With r²SCAN+rVV10, we obtain for TlCu(CO₃)(OH) (P6₃/m, hexagonal) an electron effective mass along c of 17 m0.

With r²SCAN+rVV10, we obtain for Al1 Cu1 Te2 (Pm, monoclinic) an effective mass of electrons at an angle of 34° to the crystallographic c axis of 0.33 m0, an electron effective mass along [010] of 0.59 m0 and an effective electron mass at 34° to the a* axis of 0.74 m0.

With r²SCAN+rVV10, we obtain for C₁₂H₁₁BrO₄ (P1̄, triclinic) a me* (6° from [100]) of 1.5 m0, an effective mass of electrons at an angle of 16° to the crystallographic c axis of 5.9 m0 and an effective electron mass at 13° to the b* axis of 10 m0.

With r2SCAN meta-GGA, we obtain for Cu1 Hg1 O8 Pu2 (Pm, monoclinic) a me* (17° from [100]) of 10 m0, an electron effective mass at 17° from the normal to the ab plane of 19 m0 and an electron effective mass along [010] of 23 m0.